Computed values

bct In, substitutional Li (Li(In)), 1 in 32 by TM (remark: doubtful: it includes the strain energy of another functional's geometry) => substitution energy -0.4 eV